When the aqueous conversion of [Co(C6H4O2)(OH)(H2O)]⁻ (distorted tetrahedral, quartet, ligand bound by 2 phenolic O) to [Co(C6H5O2)(OH)2(H2O)]⁻ (tetrahedral, quartet, ligand bound by 1 phenolic O, protonated at phenolic O) (balanced by liquid water; ligand, in any protonation state: catecholate) is calculated with r2SCAN-D4/SMD//B3LYP-D4 with no outer waters (remark: not checked against measurements), the standard Gibbs energy change at 25 °C is 27.7 kJ/mol.
We ran LAK + Boltzmann transport with a constant mean free path on half-Heusler MgPdSb (r²SCAN geometry) (remark: the same calculation in r2SCAN missed its lab check) and found that its apparent carrier density from the size of the mean Hall coefficient at 295 K is 2.57 ×10²² cm⁻³ and its Hall mobility at 295 K per nm of mean free path is 2.13 cm²/(V s).
When Si_{Ga} in ZnInGaO4 (IGZO) (R3m) (best-case growth conditions for incorporation, μ_Si = -3.15 eV and μ_Ga = -0.8 eV with the elemental standard states as zero) is calculated with r2SCAN with HSE06 band edges (remark: not checked against measurements), the formation energy with Fermi level at valence band top (charge +1) is -1.95 eV and the formation energy with Fermi level in mid gap is -0.43 eV.
When gaseous ReO(OH) (name: hydroxooxorhenium) is calculated with ωB97X-D3(BJ), the zero-point energy is 0.430 eV.
When the AlH3(N(CH3)3) adsorbate on Rh(111) is calculated with detailed balance with unit sticking on RPBE//rev-vdW-DF2 (remark: the same calculation in rev-vdW-DF2 missed its lab check on binding energies), the log10 of the desorption rate constant in s⁻¹ (200 °C) is -12.4, the log10 of the desorption rate constant in s⁻¹ (300 °C) is -7.3 and the log10 of the desorption rate constant in s⁻¹ (400 °C) is -3.8.
When wurtzite Al0.67Sc0.33N with Zn on 8.33% of the cation sites and Ti on 8.33% of the cation sites (stress-free, one quasi-random Al24Sc16Ti4Zn4N48 cell, single domain) is calculated with hybrid DFT (HSE06) (remark: the same calculation in r2SCAN+rVV10 missed its lab check; uncertain, as one strain is very soft; functionals disagree widely), the piezoelectric constant d33 is 38.6 pm/V.
When defect complex of an oxygen vacancy and an added fluorine atom near the a-Al2O3/a-InGaZn4O7 heterointerface (at a depth of 0.4 Å in amorphous Al2O3 from interface 2) is calculated with HISS (remark: one site in one model; not checked against measurements), the binding energy (positive if bound) relative to a free F atom (charge +1 before and after) is 6.84 eV.
When a free-standing (011) film of 8 cation layers cut from monoclinic (P21/c) Hf0.5Zr0.5O2 (Hf and Zr in alternate planes, with 1 H2O taken up on each face per 38 Å² cell) is calculated with LDA on r2SCAN+rVV10 geometries (remark: the same calculation in r2SCAN+rVV10 missed its lab check), the surface energy (mean of both faces, relative to the crystal and free H2O at 0 K) is 0.75 J/m2 and the energy change from the bare film (per H2O taken up, negative if favorable) is -2.367 eV.
When the gas-phase ion-pair formation e⁻ + Ni(dmamp) → Ni⁻ + dmamp⁺ (rearranged) + e⁻ (dmamp: 1-dimethylamino-2-methyl-2-propoxo) is calculated with ωB97M-V//ωB97X-D3(BJ) (remark: not checked against measurements; the double hybrid and the other functionals disagree), the thermochemical threshold energy at 0 K is 7.33 eV.
When a Zn atom (bonded to 4 O; 2.86 Å from the defect) at interstitial H (charge -1; as H on metal; nearest metals Zn at 1.6 Å, Zn at 1.7 Å, Zn at 2.9 Å, Ga at 3.0 Å and Zn at 3.2 Å) in gallium zinc oxide (amorphous, 1 Ga per 2 Zn) is calculated with DFT (r2SCAN) (remark: not checked against measurements; a learned potential made the glass; usually not the lowest form at this charge; without the cell's charged background, about 0.2 eV higher per unit of positive charge; with the core hole its sign may differ), the initial-state Zn 1s binding-energy shift (relative to its element's mean in the defect-free film) is 0.50 eV and the initial-state Zn 1s binding-energy shift (relative to the same atom without the defect) is -0.19 eV.
We ran RPBE-D3//r2SCAN+rVV10 on amorphous SiO2 bearing 4.1 OH per nm², with adsorbed Mo(CO)6 (non-dissociative adsorption, θ = 0.69 nm⁻²) (remark: the same calculation in r2SCAN+rVV10 missed its lab check; one small patch, and a learned potential made the glass; the surface is metastable, as it has a lower form) and found that its adsorption energy (negative if bound) is -0.71 eV.
We ran scalar-relativistic CCSD(T) on the Be + Be system (two neutral atoms in free space) (lowest state identified, spin-unrestricted SCF) (remark: unlike r2SCAN's) and found that its net number of unpaired spins (1.8 Å apart) is 0.00.
We ran PBE0-D3(BJ)/SMD//B3LYP-D4 on the aqueous cleavage of the Si-Si bond of Si(OH)3-SiH3 (a cluster model of silicon) by water (6 further explicit waters, in pure water, an alternative to the lowest path found, associative path) (remark: this method missed its lab check) and found that its Gibbs energy barrier at 25 °C (largest rise from the reactants or any minimum reached first) is 84.8 kJ/mol.
When CH3CH(CH3)O* + NH3* → CH3CH(CH3)OH* + NH2* on TiN(100) (N/Ti termination) is calculated with harmonic transition-state theory on r2SCAN+rVV10//rev-vdW-DF2 (remark: the same calculation in rev-vdW-DF2 missed its lab check on barriers; the saddle has no imaginary mode on a rigid slab), the log10 of the forward rate constant in s⁻¹ (200 °C, per site at unit coverages) is 2.3, the log10 of the forward rate constant in s⁻¹ (300 °C, per site at unit coverages) is 4.2 and the log10 of the forward rate constant in s⁻¹ (400 °C, per site at unit coverages) is 5.6.
We ran transition-state theory on rev-vdW-DF2//r2SCAN+rVV10 (no better than guessing on published processes) on the initial uptake of MoCl5 with no inhibitor on bare Mo(110) versus amorphous TiO2 with 4.1 OH per nm² (precursor at 10 Pa) (remark: this method missed its lab check on sticking probabilities; first steps on ideal surfaces, not a film's selectivity; one patch of a glass that a learned potential made; the limits are for a further step that takes 1 s or no time; this approach missed its lab check on selectivity; uptake on Mo(110) may be too high) and found that its lower limit of log10 of the uptake rate on Mo(110) over that on TiO2 (400 °C) is 0.0, its lower limit of log10 of the uptake rate on Mo(110) over that on TiO2 (550 °C) is 0.1, its upper limit of log10 of the uptake rate on Mo(110) over that on TiO2 (400 °C) is 1.2 and its upper limit of log10 of the uptake rate on Mo(110) over that on TiO2 (550 °C) is 1.9.
We ran DFT (r2SCAN) on Ag-site Ga at the energy barrier top for 1/6[11-2] shear on (111) in Ag (metallic silver) (Fm-3m) and found that its Bader charge of Ga (on the site nearest the fault plane) is 0.25 e, its distance from Ga to its nearest atom (on the site nearest the fault plane) is 2.802 Å, its Bader charge of Ga (far from the fault) is 0.25 e, its distance from Ga to its nearest atom (far from the fault) is 2.886 Å and its relaxation volume (far from the fault) is -1.4 Å³.
We ran ωB97M-V//ωB97X-D3(BJ) on dissociative ionization of gaseous PbS by electron impact to give Pb + S⁺ + 2 e⁻ (remark: not checked against measurements; an atom's spin-orbit lowering may be too small) and found that its thermochemical threshold energy at 0 K is 14.11 eV.
When an interstitial N2 molecule in amorphous In-Ga-Zn oxide (In:Ga:Zn = 3:1:1) (void-adjacent site where it sits as molecular N2 in charge state 0, neither N bonded to a metal, EF at the CBM, relative to N2 gas) is calculated with hybrid DFT (HSE06) (remark: a learned potential made the glass; not checked against measurements; without dispersion; one site in one model), the formation energy (charge 0) is 1.59 eV.
When the recoil ejection of Br from the surface of initially bare Si(100), with buckled dimers (p(2×2)), then modified (added HBr: 0.8 per nm²) (kick along the outward normal to the Br atom, which has 1 Br-Si bond to the surface and is outermost, 1.18 nm² cell at 0 K) is calculated with r2SCAN+rVV10 on r2SCAN geometries (remark: the same calculation in r2SCAN missed its lab check on differences between elements' cohesive energies), the frozen-atom removal energy (to take neutral Br far away with every atom frozen) is 3.75 eV.
We ran RPBE on SrTiO3 (strontium titanium oxide) (Pm-3m) (cubic perovskite lattice, sheared along [001] on the (110) plane, other strains unconstrained) (remark: in r2SCAN the structure is unstable, or nearly so, even before it's strained) and found that its true shear stress (at 42% shear strain) is 33.3 GPa, its true shear stress (at 45.5% shear strain) is 33.0 GPa and its true shear stress (at 49% shear strain) is 32.4 GPa.
When the first intermediate in the aqueous cleavage of the Si-O bond of SiF3-OB(OH)2 (a cluster model of borosilicate glass) by HF (3 further explicit waters, etchant at 1 mol/L, associative path; at this point: adduct) is calculated with ωB97M-V/SMD//B3LYP-D4, the Si-O Wiberg bond order (bond to the leaving group) is 0.66, the intrinsic atomic orbital charge on the central Si is 2.06 e and the intrinsic atomic orbital charge on the leaving O is -0.87 e.
We ran transition-state theory on rev-vdW-DF2//r2SCAN+rVV10 on the reaction MoO2Cl2 → MoO2Cl* + Cl* at a full inhibitor layer of 3-hexyne (bound by hexyne → C6H9* + ½ H2; 2.7 per nm²) on Cu (111), bare (1.48 nm² periodic slab, gas held at 10 Pa) (remark: not checked against measurements; the product can fall back, so it assumes a further step that takes 1 s; with estimated vibrations) and found that its log10 of the net rate per site in s⁻¹, ignoring competing reactions (250 °C) is -6.1, its log10 of the net rate per site in s⁻¹, ignoring competing reactions (400 °C) is -7.6 and its log10 of the net rate per site in s⁻¹, ignoring competing reactions (550 °C) is -8.5.
When the reaction N(surface) + 3/2 Cl2(g) → 3 Cl(surface) + 1/2 N2(g) on GaN(10-10), bare before modification, with each of 3.0 N per nm² replaced by 3 Cl (0.99 nm² supercell) is calculated with RPBE//r2SCAN+rVV10 (remark: not checked against measurements; a rebuilt layer, which a real surface needn't reach), the mean reaction energy (from zero up to this coverage) is -4.66 eV.
When bis(ethylcyclopentadienyl)ruthenium adsorbed on a full inhibitor layer of hexafluoroacetylacetone (enol) (bound by Hhfac → C5HO2F6* + ½ H2; 2.5 per nm²), less one molecule per cell, on Ru (0001), bare (1.57 nm² periodic slab, gas held at 10 Pa) is calculated with transition-state theory on rev-vdW-DF2//r2SCAN+rVV10 (remark: not checked against measurements; with estimated vibrations), the log10 of the equilibrium fractional coverage by the intact molecule, ignoring reactions (250 °C) is -2.6.